La3Au2Ga4 in C2/m / DFT-r2SCAN / calculated Eg: 0.0 eV